amorphous gallium zinc oxide with an atomic Ga:Zn ratio of 2:1, 13 O atoms (those within 4 Å of the defect) at an O vacancy holding one H (charge +1; as H on metal; the missing O was bonded to 2 Ga and 1 Zn; nearest metals Ga at 1.8 Å, Zn at 2.0 Å, Ga at 2.5 Å, Zn at 3.1 Å and Ga at 3.3 Å) by r2SCAN (remark: not checked against measurements; a learned potential made the glass; without the cell's charged background, about 0.2 eV higher per unit of positive charge) → mean initial-state ΔE_B(O 1s) relative to the same atoms with no defect 0.06 eV
tetragonal (P42/nmc) Hf0.5Zr0.5O2 with La on 12.5% of the cation sites and compensating vacancies on 3.12% of the O sites, clamped to the polar phase's (111) plane at +2% biaxial strain, in its own lowest orientation, one quasi-random Hf14Zr14La4O62 cell by r²SCAN+rVV10 (remark: the tetragonal cell is distorted, and is tetragonal only on average) → average effective coordination number of La 7.7, d_mean(La), bond length 2.459 Å, average effective coordination number of Hf 6.5, d_mean(Hf), bond length 2.142 Å, average effective coordination number of Zr 6.3, d_mean(Zr), bond length 2.142 Å
subsurface hydrogen occupying an interstitial position in Al-terminated RuAl(100), 1.4 H atoms/nm², most stable site 2.15 to 4.3 Å deep by rev-vdW-DF2 (remark: this method missed its lab check on pure metals) → ΔE_abs for ½ H₂(g) → H(abs) (exothermic negative) 0.42 eV, E − E(H on surface) 0.67 eV
Ge–Si bond cleavage in Ge(SiH₃)(OH)₂-SiH₃ (a cluster model of SiGe) by HF₂⁻ in aqueous solution, 4 further explicit waters, etchant at 1 mol/L, direct path with no adduct by PBE0-D3(BJ)/SMD//B3LYP-D4 (remark: this method missed its lab check; ωB97M-V's barriers for Ge and SiGe are far above those from measured etch rates) → ΔG‡(25 °C, largest rise from reactants or any earlier minimum) 130.1 kJ mol⁻¹, log₁₀(k_TST/s⁻¹) per bond (25 °C, [etchant] = 1 M) -10.0